| Compound | Space group | Functional | Calculated absorption onset energy minus bandgap [eV] | E_onset (direct absorption, α = 10/μm) [eV] | Optical absorption coefficient for vertical transitions at a wavelength of 589 nm [per μm] | Ideal solar conversion efficiency of a 0.5 micron thick PV cell without phonon-assisted absorption [%] |
|---|---|---|---|---|---|---|
| BiScSe₃ | #160 | r2SCAN shifted to the HSE06 gap with spin–orbit coupling | 0.05 | 1.65 | 16 | 21.6 |